DFT results

- Cu2CdSiSe3S (#8): r2SCAN+SOC (remark: The undoped crystal's own electrons and holes change the coefficient by 10 μV/K or more up to 10¹⁸ per cm³ at 900 K, and the second set's often at heavier doping and lower temperature too. Those values hang on the gap, and on giving electrons and holes the same relaxation time. r2SCAN usually makes a gap too narrow. HSE06 gives these bands a gap of 1.64 eV) undoped conductivity over relaxation time (600 K) 0.00093 ×10¹⁸ per Ω m s, undoped conductivity over relaxation time (900 K) 0.034 ×10¹⁸ per Ω m s